Simulation summary

According to GAM, a (100) slab of Pt$_8$Ni (space group I4/mmm, no. 139) (16.5 Å film) has a net magnetic moment μ of 0.4 μB/atom.